Relaxed structures from a DFT study of the etch step *Ga + *NH2 + HBr(g) → *Ga-Br + NH3(g) (HBr turning NH2 into NH3; once the site has reacted with 1 HBr) on GaN(10-10), with one OH on each top Ga and one H on each top N

They can include metastable forms, forms that only their symmetry keeps from distorting, and reference structures, such as a clean host or a free molecule. Many lattices were held, and may come from another functional. Learned potentials proposed many of the starting structures, and made any amorphous part.

A slab (2 Br, 48 Ga, 23 H, 47 N and 12 O atoms), relaxed in r2SCAN+rVV10 with the first 66 atoms held:
132
Lattice="10.8451 0 0 -4.9375 9.0948 0 0 0 30" pbc="T T F"
H 3.904 1.335 6
H 6.695 2.85 6.001
H -1.358 4.366 6.001
H 1.434 5.881 6
H 4.227 7.397 6
H -3.826 8.913 6
O 1.875 0.175 6.474
O 4.667 1.692 6.474
O 7.458 3.207 6.474
O -0.595 4.723 6.474
O 2.197 6.238 6.474
O 4.99 7.754 6.474
H 8.355 1.286 7.27
H 0.302 2.801 7.27
H 3.094 4.317 7.27
H 5.886 5.833 7.27
H -2.167 7.349 7.27
H 0.626 8.865 7.27
Ga 1.416 0.73 8.147
Ga 4.208 2.245 8.147
Ga 7 3.761 8.147
Ga -1.053 5.277 8.147
Ga 1.739 6.793 8.147
Ga 4.531 8.308 8.147
N 8.535 0.926 8.213
N 0.482 2.442 8.213
N 3.275 3.957 8.213
N 6.067 5.473 8.213
N -1.986 6.989 8.213
N 0.806 8.505 8.213
Ga 6.812 0.773 9.089
N 3.098 0.956 9.089
Ga -1.241 2.288 9.089
N 5.89 2.471 9.089
Ga 1.551 3.804 9.089
N -2.163 3.987 9.089
Ga 4.343 5.32 9.089
N 0.629 5.503 9.089
Ga -3.71 6.836 9.089
N 3.421 7.019 9.089
Ga -0.918 8.352 9.089
N -4.632 8.535 9.089
Ga 0.002 0.001 10.917
N 7.124 0.199 10.915
Ga 2.794 1.516 10.917
N -0.929 1.715 10.915
Ga 5.586 3.032 10.918
N 1.863 3.231 10.915
Ga -2.467 4.548 10.918
N 4.656 4.747 10.915
Ga 0.325 6.064 10.917
N -3.397 6.262 10.915
Ga 3.117 7.58 10.917
N -0.605 7.778 10.915
Ga 5.424 0.001 11.837
N 1.702 0.199 11.839
Ga 8.216 1.518 11.838
N 4.494 1.715 11.839
Ga 0.163 3.033 11.837
N 7.285 3.231 11.841
Ga 2.955 4.549 11.837
N -0.767 4.746 11.839
Ga 5.747 6.064 11.838
N 2.025 6.262 11.839
Ga -2.306 7.58 11.837
N 4.817 7.778 11.839
Ga 1.391 0.773 13.675
N 8.531 0.964 13.68
Ga 4.201 2.286 13.663
N 0.46 2.474 13.679
Ga 6.972 3.797 13.668
N 3.258 3.983 13.668
Ga -1.07 5.301 13.675
N 6.048 5.516 13.674
Ga 1.725 6.826 13.666
N -2.008 7.017 13.667
Ga 4.502 8.338 13.67
N 0.785 8.536 13.663
Ga 6.815 0.767 14.588
N 3.097 0.94 14.602
Ga -1.228 2.283 14.637
N 5.889 2.482 14.596
Ga 1.563 3.786 14.613
N 8.673 3.981 14.584
Ga 4.344 5.298 14.621
N 0.639 5.499 14.573
Ga -3.697 6.821 14.602
N 3.424 7.019 14.585
Ga -0.907 8.319 14.59
N -4.622 8.55 14.636
Ga 2.912 1.687 16.349
Ga 10.664 0.033 16.393
N 7.112 0.187 16.384
Ga 5.581 3.079 16.437
N 1.854 3.223 16.432
Ga 8.357 4.504 16.41
N 4.634 4.752 16.435
Ga 0.381 6.044 16.404
N 7.452 6.245 16.422
Ga 3.087 7.583 16.413
N -0.59 7.75 16.401
N -0.937 1.758 16.515
N -0.787 4.76 17.244
N 4.56 1.664 17.28
N 7.297 3.181 17.334
N 2.073 6.243 17.306
N 4.816 7.729 17.3
Ga 8.185 1.452 17.449
Ga 5.753 6.017 17.362
Ga -2.107 7.231 17.418
Ga 0.515 9.041 17.368
Ga 0.203 3.124 17.615
Ga 2.918 4.477 17.634
Br 1.682 0.276 18.117
H 4.377 2.091 18.208
H -0.957 5.093 18.204
H 1.793 6.603 18.227
H 4.576 8.06 18.242
H 7.111 3.569 18.268
O 1.363 4.129 18.83
O 7.947 0.385 18.937
O 3.943 3.747 19.006
O 6.149 5.44 19.048
O 0.481 8.259 19.017
O -1.943 6.628 19.115
H 4.72 4.268 19.269
H 6.938 5.849 19.434
H -1.195 7.092 19.531
H 1.237 8.616 19.508
H 8.419 0.768 19.689
H 1.63 3.714 19.658
Br -0.802 2.414 19.795

A slab (2 Br, 48 Ga, 23 H, 47 N and 12 O atoms), relaxed in r2SCAN+rVV10 with the first 66 atoms held:
132
Lattice="10.8451 0 0 -4.9375 9.0948 0 0 0 30" pbc="T T F"
H 3.904 1.335 6
H 6.695 2.85 6.001
H -1.358 4.366 6.001
H 1.434 5.881 6
H 4.227 7.397 6
H -3.826 8.913 6
O 1.875 0.175 6.474
O 4.667 1.692 6.474
O 7.458 3.207 6.474
O -0.595 4.723 6.474
O 2.197 6.238 6.474
O 4.99 7.754 6.474
H 8.355 1.286 7.27
H 0.302 2.801 7.27
H 3.094 4.317 7.27
H 5.886 5.833 7.27
H -2.167 7.349 7.27
H 0.626 8.865 7.27
Ga 1.416 0.73 8.147
Ga 4.208 2.245 8.147
Ga 7 3.761 8.147
Ga -1.053 5.277 8.147
Ga 1.739 6.793 8.147
Ga 4.531 8.308 8.147
N 8.535 0.926 8.213
N 0.482 2.442 8.213
N 3.275 3.957 8.213
N 6.067 5.473 8.213
N -1.986 6.989 8.213
N 0.806 8.505 8.213
Ga 6.812 0.773 9.089
N 3.098 0.956 9.089
Ga -1.241 2.288 9.089
N 5.89 2.471 9.089
Ga 1.551 3.804 9.089
N -2.163 3.987 9.089
Ga 4.343 5.32 9.089
N 0.629 5.503 9.089
Ga -3.71 6.836 9.089
N 3.421 7.019 9.089
Ga -0.918 8.352 9.089
N -4.632 8.535 9.089
Ga 0.002 0.001 10.917
N 7.124 0.199 10.915
Ga 2.794 1.516 10.917
N -0.929 1.715 10.915
Ga 5.586 3.032 10.918
N 1.863 3.231 10.915
Ga -2.467 4.548 10.918
N 4.656 4.747 10.915
Ga 0.325 6.064 10.917
N -3.397 6.262 10.915
Ga 3.117 7.58 10.917
N -0.605 7.778 10.915
Ga 5.424 0.001 11.837
N 1.702 0.199 11.839
Ga 8.216 1.518 11.838
N 4.494 1.715 11.839
Ga 0.163 3.033 11.837
N 7.285 3.231 11.841
Ga 2.955 4.549 11.837
N -0.767 4.746 11.839
Ga 5.747 6.064 11.838
N 2.025 6.262 11.839
Ga -2.306 7.58 11.837
N 4.817 7.778 11.839
Ga 1.396 0.767 13.678
N 8.523 0.95 13.666
Ga 4.202 2.282 13.667
N 0.46 2.47 13.68
Ga 6.975 3.795 13.669
N 3.255 3.982 13.67
Ga -1.068 5.307 13.673
N 6.057 5.516 13.675
Ga 1.723 6.828 13.669
N -2.004 7.021 13.674
Ga 4.502 8.329 13.672
N 0.784 8.536 13.665
Ga 6.821 0.753 14.598
N 3.097 0.952 14.611
Ga 9.598 2.273 14.6
N 5.896 2.471 14.59
Ga 1.556 3.789 14.604
N 8.678 3.985 14.581
Ga 4.349 5.308 14.595
N 0.639 5.502 14.58
Ga -3.687 6.817 14.621
N 3.415 7.02 14.603
Ga -0.905 8.326 14.604
N -4.619 8.537 14.62
N 7.122 0.194 16.405
Ga 2.904 1.651 16.385
N 9.876 1.701 16.444
Ga 5.61 3.064 16.424
N 1.85 3.233 16.449
Ga 8.377 4.525 16.414
N 4.658 4.739 16.396
Ga 0.361 6.054 16.412
Ga 3.078 7.582 16.449
N -0.581 7.765 16.414
Ga 5.719 9.077 16.381
N -3.386 6.249 16.454
N -0.742 4.72 17.239
N 4.572 1.689 17.3
N 7.309 3.216 17.307
N 2.048 6.208 17.333
N 4.803 7.706 17.296
Ga 0.146 3.001 17.417
Ga 2.997 4.512 17.423
Ga 5.748 6.01 17.391
Ga 0.527 9.055 17.392
Ga 8.189 1.488 17.451
Ga -2.098 7.238 17.462
Br 1.693 0.283 18.06
H 4.341 2.082 18.228
H -0.913 5.011 18.215
H 7.12 3.567 18.257
H 1.817 6.574 18.268
H 4.747 7.997 18.307
O 3.415 3.725 18.992
O 5.93 5.24 19.019
O 0.659 8.275 19.025
O 7.904 0.881 19.116
O -1.738 6.625 19.103
O -0.009 2.794 19.185
H 4.165 4.197 19.395
H -1.012 7.143 19.495
H 1.354 8.747 19.518
H 8.676 0.588 19.641
H 0.061 1.925 19.604
H 6.078 5.904 19.714
Br 5.478 8.388 20.361

A slab (1 Br, 48 Ga, 25 H, 48 N and 12 O atoms), relaxed in r2SCAN+rVV10 with the first 66 atoms held:
134
Lattice="10.8451 0 0 -4.9375 9.0948 0 0 0 27.5" pbc="T T F"
H 3.904 1.335 6
H 6.695 2.85 6.001
H -1.358 4.366 6.001
H 1.434 5.881 6
H 4.227 7.397 6
H -3.826 8.913 6
O 1.875 0.175 6.474
O 4.667 1.692 6.474
O 7.458 3.207 6.474
O -0.595 4.723 6.474
O 2.197 6.238 6.474
O 4.99 7.754 6.474
H 8.355 1.286 7.27
H 0.302 2.801 7.27
H 3.094 4.317 7.27
H 5.886 5.833 7.27
H -2.167 7.349 7.27
H 0.626 8.865 7.27
Ga 1.416 0.73 8.147
Ga 4.208 2.245 8.147
Ga 7 3.761 8.147
Ga -1.053 5.277 8.147
Ga 1.739 6.793 8.147
Ga 4.531 8.308 8.147
N 8.535 0.926 8.213
N 0.482 2.442 8.213
N 3.275 3.957 8.213
N 6.067 5.473 8.213
N -1.986 6.989 8.213
N 0.806 8.505 8.213
Ga 6.812 0.773 9.089
N 3.098 0.956 9.089
Ga -1.241 2.288 9.089
N 5.89 2.471 9.089
Ga 1.551 3.804 9.089
N -2.163 3.987 9.089
Ga 4.343 5.32 9.089
N 0.629 5.503 9.089
Ga -3.71 6.836 9.089
N 3.421 7.019 9.089
Ga -0.918 8.352 9.089
N -4.632 8.535 9.089
Ga 0.002 0.001 10.917
N 7.124 0.199 10.915
Ga 2.794 1.516 10.917
N -0.929 1.715 10.915
Ga 5.586 3.032 10.918
N 1.863 3.231 10.915
Ga -2.467 4.548 10.918
N 4.656 4.747 10.915
Ga 0.325 6.064 10.917
N -3.397 6.262 10.915
Ga 3.117 7.58 10.917
N -0.605 7.778 10.915
Ga 5.424 0.001 11.837
N 1.702 0.199 11.839
Ga 8.216 1.518 11.838
N 4.494 1.715 11.839
Ga 0.163 3.033 11.837
N 7.285 3.231 11.841
Ga 2.955 4.549 11.837
N -0.767 4.746 11.839
Ga 5.747 6.064 11.838
N 2.025 6.262 11.839
Ga -2.306 7.58 11.837
N 4.817 7.778 11.839
Ga 1.398 0.753 13.677
N 8.518 0.939 13.658
Ga 4.19 2.274 13.669
N 0.467 2.47 13.664
Ga 6.963 3.795 13.663
N 3.27 3.992 13.658
Ga -1.072 5.315 13.671
N 6.071 5.526 13.698
Ga 1.718 6.838 13.669
N -2.004 7.024 13.692
Ga 4.521 8.324 13.677
N 0.768 8.537 13.685
Ga 6.818 0.752 14.591
N 3.097 0.955 14.594
Ga 9.598 2.27 14.56
N 5.888 2.47 14.596
Ga 1.559 3.815 14.558
N 8.667 3.982 14.56
Ga 4.356 5.31 14.593
N 0.628 5.526 14.583
N 3.419 7.019 14.599
N -4.618 8.519 14.615
Ga -3.663 6.819 14.678
Ga -0.928 8.331 14.651
Ga 10.791 0.007 16.41
N 7.124 0.187 16.414
Ga 2.821 1.589 16.387
N 9.88 1.7 16.377
Ga 5.567 3.049 16.423
N 1.879 3.264 16.365
Ga 8.345 4.49 16.386
N 4.661 4.752 16.412
Ga 0.335 6.076 16.431
Ga 3.111 7.586 16.432
N -0.645 7.783 16.503
N -3.34 6.242 16.57
Ga 0.175 3.001 17.241
N -0.76 4.651 17.158
N 4.51 1.685 17.3
N 7.285 3.174 17.307
N 2.046 6.234 17.311
N 4.839 7.73 17.317
N 1.539 0.545 17.373
Ga 8.222 1.475 17.358
Ga 2.97 4.522 17.36
Ga 5.754 6.012 17.432
Ga 0.515 9.07 17.401
Ga -1.992 7.051 17.779
H -3.044 8.898 17.971
H 1.177 1.166 18.144
H 4.289 2.039 18.239
H 7.075 3.535 18.245
H -0.798 4.901 18.158
H 1.824 6.565 18.257
H 4.648 8.104 18.255
O 8.509 0.793 19.029
O 0.356 2.437 18.982
O 3.105 3.756 19.01
O 5.734 5.092 19.021
O -0.723 6.393 18.958
O 0.912 8.587 19.112
H 1.079 2.901 19.433
H 1.7 9.052 19.436
H 9.212 1.27 19.494
H 3.86 4.152 19.472
H -0.378 7.103 19.523
H 6.171 5.593 19.722
Br -3.333 7.72 19.775

A slab (2 Br, 48 Ga, 23 H, 47 N and 12 O atoms), relaxed in r2SCAN+rVV10 with the first 66 atoms held:
132
Lattice="10.8451 0 0 -4.9375 9.0948 0 0 0 27.5" pbc="T T F"
H 3.904 1.335 6
H 6.695 2.85 6.001
H -1.358 4.366 6.001
H 1.434 5.881 6
H 4.227 7.397 6
H -3.826 8.913 6
O 1.875 0.175 6.474
O 4.667 1.692 6.474
O 7.458 3.207 6.474
O -0.595 4.723 6.474
O 2.197 6.238 6.474
O 4.99 7.754 6.474
H 8.355 1.286 7.27
H 0.302 2.801 7.27
H 3.094 4.317 7.27
H 5.886 5.833 7.27
H -2.167 7.349 7.27
H 0.626 8.865 7.27
Ga 1.416 0.73 8.147
Ga 4.208 2.245 8.147
Ga 7 3.761 8.147
Ga -1.053 5.277 8.147
Ga 1.739 6.793 8.147
Ga 4.531 8.308 8.147
N 8.535 0.926 8.213
N 0.482 2.442 8.213
N 3.275 3.957 8.213
N 6.067 5.473 8.213
N -1.986 6.989 8.213
N 0.806 8.505 8.213
Ga 6.812 0.773 9.089
N 3.098 0.956 9.089
Ga -1.241 2.288 9.089
N 5.89 2.471 9.089
Ga 1.551 3.804 9.089
N -2.163 3.987 9.089
Ga 4.343 5.32 9.089
N 0.629 5.503 9.089
Ga -3.71 6.836 9.089
N 3.421 7.019 9.089
Ga -0.918 8.352 9.089
N -4.632 8.535 9.089
Ga 0.002 0.001 10.917
N 7.124 0.199 10.915
Ga 2.794 1.516 10.917
N -0.929 1.715 10.915
Ga 5.586 3.032 10.918
N 1.863 3.231 10.915
Ga -2.467 4.548 10.918
N 4.656 4.747 10.915
Ga 0.325 6.064 10.917
N -3.397 6.262 10.915
Ga 3.117 7.58 10.917
N -0.605 7.778 10.915
Ga 5.424 0.001 11.837
N 1.702 0.199 11.839
Ga 8.216 1.518 11.838
N 4.494 1.715 11.839
Ga 0.163 3.033 11.837
N 7.285 3.231 11.841
Ga 2.955 4.549 11.837
N -0.767 4.746 11.839
Ga 5.747 6.064 11.838
N 2.025 6.262 11.839
Ga -2.306 7.58 11.837
N 4.817 7.778 11.839
Ga 1.398 0.76 13.681
N 8.526 0.951 13.663
Ga 4.2 2.28 13.668
N 0.467 2.468 13.667
Ga 6.975 3.794 13.669
N 3.258 3.982 13.662
Ga -1.073 5.312 13.672
N 6.053 5.513 13.674
Ga 1.722 6.832 13.67
N -2.009 7.024 13.685
Ga 4.505 8.329 13.673
N 0.78 8.537 13.675
Ga 6.824 0.757 14.595
N 3.099 0.948 14.615
Ga 9.607 2.278 14.583
N 5.894 2.472 14.592
Ga 1.555 3.796 14.58
N 8.678 3.987 14.58
Ga 4.348 5.303 14.595
N 0.634 5.509 14.581
Ga 7.146 6.81 14.632
N 3.418 7.019 14.601
Ga -0.908 8.322 14.627
N -4.622 8.535 14.63
N 7.141 0.198 16.403
Ga 2.894 1.649 16.386
N 9.91 1.716 16.416
Ga 5.611 3.064 16.427
N 1.856 3.242 16.409
Ga 8.367 4.528 16.414
N 4.648 4.733 16.396
Ga 0.359 6.059 16.417
Ga 3.085 7.577 16.445
Ga 5.727 9.073 16.4
N 7.432 6.236 16.462
N -0.587 7.763 16.459
N -0.749 4.723 17.239
N 4.568 1.689 17.304
N 7.323 3.189 17.305
N 2.048 6.212 17.327
N 4.806 7.694 17.322
Ga 8.223 1.483 17.402
Ga 0.169 3.023 17.367
Ga 2.989 4.514 17.397
Ga 0.541 9.057 17.411
Ga 5.743 5.987 17.455
Ga -2.126 7.235 17.493
Br 1.705 0.273 18.06
H 4.333 2.055 18.238
H 7.086 3.568 18.236
H -0.931 5.014 18.215
H 1.823 6.595 18.259
H 4.67 8.034 18.29
O 5.807 4.928 18.938
O 8.434 0.723 19.027
O 3.132 3.681 19.002
O 0.959 8.385 19.03
O 0.112 2.543 19.105
O -1.739 6.507 19.08
H 1.725 8.85 19.406
H 3.887 4.06 19.481
H 9.148 1.109 19.557
H 0.861 2.866 19.624
H 6.018 5.51 19.7
H -2.415 6.742 19.748
Br 6.261 7.633 20.384

A slab (2 Br, 48 Ga, 23 H, 47 N and 12 O atoms), relaxed in r2SCAN+rVV10 with the first 66 atoms held:
132
Lattice="10.8451 0 0 -4.9375 9.0948 0 0 0 27.5" pbc="T T F"
H 3.904 1.335 6
H 6.695 2.85 6.001
H -1.358 4.366 6.001
H 1.434 5.881 6
H 4.227 7.397 6
H -3.826 8.913 6
O 1.875 0.175 6.474
O 4.667 1.692 6.474
O 7.458 3.207 6.474
O -0.595 4.723 6.474
O 2.197 6.238 6.474
O 4.99 7.754 6.474
H 8.355 1.286 7.27
H 0.302 2.801 7.27
H 3.094 4.317 7.27
H 5.886 5.833 7.27
H -2.167 7.349 7.27
H 0.626 8.865 7.27
Ga 1.416 0.73 8.147
Ga 4.208 2.245 8.147
Ga 7 3.761 8.147
Ga -1.053 5.277 8.147
Ga 1.739 6.793 8.147
Ga 4.531 8.308 8.147
N 8.535 0.926 8.213
N 0.482 2.442 8.213
N 3.275 3.957 8.213
N 6.067 5.473 8.213
N -1.986 6.989 8.213
N 0.806 8.505 8.213
Ga 6.812 0.773 9.089
N 3.098 0.956 9.089
Ga -1.241 2.288 9.089
N 5.89 2.471 9.089
Ga 1.551 3.804 9.089
N -2.163 3.987 9.089
Ga 4.343 5.32 9.089
N 0.629 5.503 9.089
Ga -3.71 6.836 9.089
N 3.421 7.019 9.089
Ga -0.918 8.352 9.089
N -4.632 8.535 9.089
Ga 0.002 0.001 10.917
N 7.124 0.199 10.915
Ga 2.794 1.516 10.917
N -0.929 1.715 10.915
Ga 5.586 3.032 10.918
N 1.863 3.231 10.915
Ga -2.467 4.548 10.918
N 4.656 4.747 10.915
Ga 0.325 6.064 10.917
N -3.397 6.262 10.915
Ga 3.117 7.58 10.917
N -0.605 7.778 10.915
Ga 5.424 0.001 11.837
N 1.702 0.199 11.839
Ga 8.216 1.518 11.838
N 4.494 1.715 11.839
Ga 0.163 3.033 11.837
N 7.285 3.231 11.841
Ga 2.955 4.549 11.837
N -0.767 4.746 11.839
Ga 5.747 6.064 11.838
N 2.025 6.262 11.839
Ga -2.306 7.58 11.837
N 4.817 7.778 11.839
Ga 1.394 0.758 13.681
N 8.53 0.953 13.67
Ga 4.201 2.283 13.665
N 0.461 2.465 13.669
Ga 6.978 3.793 13.671
N 3.264 3.986 13.658
Ga -1.076 5.309 13.673
N 6.06 5.516 13.679
Ga 1.723 6.833 13.667
N -2.017 7.019 13.684
Ga 4.509 8.33 13.674
N 0.782 8.538 13.666
Ga 6.822 0.755 14.591
N 3.098 0.949 14.604
Ga -1.237 2.277 14.605
N 5.894 2.471 14.589
Ga 1.556 3.799 14.566
N 8.677 3.987 14.591
Ga 4.354 5.305 14.595
N 0.634 5.508 14.571
N 3.42 7.018 14.597
Ga -0.91 8.324 14.603
N -4.621 8.533 14.642
Ga -3.696 6.807 14.652
N 7.127 0.182 16.396
Ga 2.888 1.657 16.37
Ga 5.611 3.069 16.424
N 1.86 3.25 16.382
Ga 8.364 4.515 16.428
N 4.66 4.745 16.396
Ga 0.351 6.057 16.403
Ga 3.09 7.571 16.439
N -0.594 7.76 16.418
Ga 5.726 9.073 16.413
N 9.909 1.717 16.45
N 7.438 6.234 16.507
N -0.755 4.724 17.241
N 4.563 1.688 17.287
N 7.321 3.168 17.308
N 2.044 6.208 17.313
N 4.803 7.693 17.34
Ga 8.212 1.458 17.423
Ga 0.187 3.03 17.389
Ga 2.99 4.51 17.372
Ga 0.525 9.053 17.369
Ga 5.742 5.989 17.503
Ga -2.115 7.259 17.493
Br 1.701 0.294 18.054
H 4.333 2.046 18.225
H 7.067 3.544 18.236
H -0.882 5.025 18.219
H 1.844 6.575 18.254
H 4.63 8.089 18.281
O 5.767 4.836 18.929
O 8.59 0.706 19.012
O 3.169 3.702 18.989
O 0.989 8.475 19.024
O 0.416 2.734 19.138
O -1.405 6.787 19.086
H 7.798 0.343 19.44
H 1.286 3.044 19.439
H 3.971 4.061 19.408
H 0.246 8.014 19.449
H 6.052 5.364 19.706
H -2.114 6.835 19.765
Br 6.557 7.415 20.317

A slab (2 Br, 48 Ga, 23 H, 47 N and 12 O atoms), relaxed in r2SCAN+rVV10 with the first 66 atoms held:
132
Lattice="10.8451 0 0 -4.9375 9.0948 0 0 0 27.5" pbc="T T F"
H 3.904 1.334 6
H 6.695 2.85 6.001
H -1.358 4.366 6.001
H 1.434 5.881 6.001
H 4.227 7.397 6
H -3.826 8.913 6
O 1.875 0.176 6.474
O 4.667 1.692 6.474
O 7.458 3.207 6.474
O -0.595 4.723 6.474
O 2.197 6.238 6.474
O 4.99 7.754 6.474
H 8.355 1.286 7.27
H 0.302 2.801 7.27
H 3.094 4.317 7.27
H 5.886 5.833 7.27
H -2.167 7.349 7.27
H 0.626 8.865 7.27
Ga 1.416 0.73 8.147
Ga 4.208 2.245 8.147
Ga 7 3.761 8.147
Ga -1.053 5.277 8.147
Ga 1.739 6.793 8.147
Ga 4.531 8.308 8.147
N 8.535 0.926 8.213
N 0.482 2.442 8.213
N 3.274 3.957 8.214
N 6.067 5.473 8.214
N -1.986 6.989 8.214
N 0.806 8.505 8.213
Ga 6.812 0.773 9.089
N 3.098 0.956 9.089
Ga -1.241 2.288 9.089
N 5.89 2.471 9.09
Ga 1.551 3.804 9.089
N -2.163 3.987 9.09
Ga 4.343 5.32 9.089
N 0.629 5.503 9.089
Ga -3.71 6.836 9.089
N 3.421 7.019 9.089
Ga -0.918 8.352 9.089
N -4.632 8.535 9.089
Ga 0.002 0.001 10.917
N 7.124 0.199 10.915
Ga 2.794 1.516 10.917
N -0.929 1.715 10.915
Ga 5.586 3.032 10.918
N 1.864 3.231 10.915
Ga -2.467 4.548 10.918
N 4.656 4.746 10.915
Ga 0.325 6.064 10.917
N -3.397 6.262 10.915
Ga 3.117 7.58 10.917
N -0.605 7.778 10.915
Ga 5.424 0.001 11.837
N 1.702 0.199 11.839
Ga 8.216 1.518 11.838
N 4.494 1.715 11.839
Ga 0.163 3.033 11.837
N 7.285 3.231 11.84
Ga 2.955 4.549 11.837
N -0.767 4.746 11.839
Ga 5.748 6.064 11.838
N 2.025 6.262 11.839
Ga -2.306 7.58 11.837
N 4.817 7.778 11.839
Ga 1.397 0.765 13.68
N 8.528 0.953 13.671
Ga 4.2 2.282 13.669
N 0.46 2.469 13.676
Ga 6.976 3.794 13.67
N 3.26 3.983 13.661
Ga -1.072 5.306 13.673
N 6.057 5.517 13.678
Ga 1.722 6.831 13.668
N -2.008 7.021 13.677
Ga 4.506 8.33 13.674
N 0.783 8.539 13.666
Ga 6.822 0.755 14.596
N 3.095 0.951 14.617
Ga 9.603 2.275 14.609
N 5.894 2.471 14.591
Ga 1.559 3.794 14.582
N 8.677 3.984 14.583
Ga 4.348 5.308 14.593
N 0.636 5.505 14.576
Ga -3.691 6.818 14.633
N 3.414 7.019 14.599
Ga -0.907 8.326 14.603
N -4.619 8.542 14.631
N 7.128 0.197 16.406
Ga 2.889 1.643 16.394
Ga 5.609 3.061 16.425
N 1.865 3.241 16.41
Ga 8.367 4.525 16.415
N 4.654 4.733 16.395
Ga 0.351 6.061 16.407
Ga 3.082 7.584 16.444
N -0.584 7.771 16.417
Ga 5.726 9.08 16.403
N 9.898 1.719 16.465
N -3.391 6.246 16.466
N -0.753 4.723 17.235
N 4.563 1.689 17.306
N 7.309 3.203 17.306
N 2.042 6.213 17.321
N 4.802 7.699 17.292
Ga 8.2 1.483 17.447
Ga 0.18 3.035 17.394
Ga 2.993 4.519 17.393
Ga 5.743 6.001 17.412
Ga 0.529 9.055 17.39
Ga -2.11 7.256 17.473
Br 1.678 0.26 18.1
H 4.338 2.055 18.242
H 7.102 3.569 18.249
H -0.92 5.041 18.205
H 1.822 6.573 18.26
H 4.738 7.96 18.316
O 3.21 3.721 19.008
O 5.907 5.112 18.982
O 0.705 8.312 19.034
O 8.023 0.881 19.126
O 0.314 2.661 19.14
O -1.682 6.604 19.089
H 1.14 2.98 19.532
H 3.942 4.143 19.486
H -0.978 7.141 19.493
H 1.428 8.768 19.5
H 8.814 0.587 19.618
H 5.994 5.759 19.71
Br 5.439 8.024 20.363

A slab (2 Br, 48 Ga, 23 H, 47 N and 12 O atoms), relaxed in r2SCAN+rVV10 with the first 66 atoms held:
132
Lattice="10.8451 0 0 -4.9375 9.0948 0 0 0 27.5" pbc="T T F"
H 3.904 1.335 6
H 6.695 2.85 6.001
H -1.358 4.366 6.001
H 1.434 5.881 6
H 4.227 7.397 6
H -3.826 8.913 6
O 1.875 0.175 6.474
O 4.667 1.692 6.474
O 7.458 3.207 6.474
O -0.595 4.723 6.474
O 2.197 6.238 6.474
O 4.99 7.754 6.474
H 8.355 1.286 7.27
H 0.302 2.801 7.27
H 3.094 4.317 7.27
H 5.886 5.833 7.27
H -2.167 7.349 7.27
H 0.626 8.865 7.27
Ga 1.416 0.73 8.147
Ga 4.208 2.245 8.147
Ga 7 3.761 8.147
Ga -1.053 5.277 8.147
Ga 1.739 6.793 8.147
Ga 4.531 8.308 8.147
N 8.535 0.926 8.213
N 0.482 2.442 8.213
N 3.275 3.957 8.213
N 6.067 5.473 8.213
N -1.986 6.989 8.213
N 0.806 8.505 8.213
Ga 6.812 0.773 9.089
N 3.098 0.956 9.089
Ga -1.241 2.288 9.089
N 5.89 2.471 9.089
Ga 1.551 3.804 9.089
N -2.163 3.987 9.089
Ga 4.343 5.32 9.089
N 0.629 5.503 9.089
Ga -3.71 6.836 9.089
N 3.421 7.019 9.089
Ga -0.918 8.352 9.089
N -4.632 8.535 9.089
Ga 0.002 0.001 10.917
N 7.124 0.199 10.915
Ga 2.794 1.516 10.917
N -0.929 1.715 10.915
Ga 5.586 3.032 10.918
N 1.863 3.231 10.915
Ga -2.467 4.548 10.918
N 4.656 4.747 10.915
Ga 0.325 6.064 10.917
N -3.397 6.262 10.915
Ga 3.117 7.58 10.917
N -0.605 7.778 10.915
Ga 5.424 0.001 11.837
N 1.702 0.199 11.839
Ga 8.216 1.518 11.838
N 4.494 1.715 11.839
Ga 0.163 3.033 11.837
N 7.285 3.231 11.841
Ga 2.955 4.549 11.837
N -0.767 4.746 11.839
Ga 5.747 6.064 11.838
N 2.025 6.262 11.839
Ga -2.306 7.58 11.837
N 4.817 7.778 11.839
Ga 1.397 0.767 13.678
N 8.523 0.951 13.666
Ga 4.202 2.284 13.667
N 0.461 2.471 13.68
Ga 6.976 3.795 13.669
N 3.255 3.983 13.67
Ga -1.068 5.307 13.673
N 6.057 5.517 13.676
Ga 1.723 6.83 13.67
N -2.005 7.021 13.674
Ga 4.504 8.33 13.672
N 0.783 8.536 13.664
Ga 6.82 0.752 14.595
N 3.098 0.953 14.611
Ga 9.597 2.274 14.599
N 5.896 2.472 14.589
Ga 1.554 3.792 14.604
N 8.678 3.986 14.582
Ga 4.35 5.309 14.595
N 0.638 5.505 14.582
Ga -3.688 6.817 14.625
N 3.416 7.021 14.603
Ga -0.906 8.326 14.603
N -4.618 8.539 14.622
N 7.122 0.193 16.403
Ga 2.904 1.653 16.383
N 9.877 1.703 16.445
Ga 5.611 3.066 16.424
N 1.849 3.235 16.449
Ga 8.378 4.526 16.416
N 4.66 4.74 16.396
Ga 0.361 6.057 16.415
Ga 3.08 7.583 16.45
N -0.581 7.767 16.416
Ga 5.72 9.079 16.385
N -3.385 6.25 16.458
N -0.741 4.722 17.242
N 4.573 1.691 17.3
N 7.31 3.217 17.307
N 2.05 6.21 17.334
N 4.805 7.707 17.298
Ga 8.188 1.488 17.448
Ga 0.145 3.003 17.42
Ga 2.998 4.513 17.421
Ga 5.749 6.01 17.397
Ga 0.528 9.057 17.395
Ga -2.096 7.242 17.467
Br 1.696 0.287 18.062
H 4.34 2.085 18.227
H -0.914 5.013 18.218
H 7.121 3.564 18.258
H 1.82 6.573 18.269
H 4.747 7.999 18.309
O 3.413 3.723 18.99
O 5.93 5.238 19.024
O 0.655 8.277 19.027
O 7.902 0.881 19.112
O -1.743 6.623 19.107
O -0.003 2.795 19.188
H 4.161 4.195 19.397
H -1.02 7.14 19.503
H 1.347 8.747 19.524
H 8.673 0.588 19.638
H 0.057 1.924 19.605
H 6.081 5.901 19.719
Br 5.479 8.395 20.362
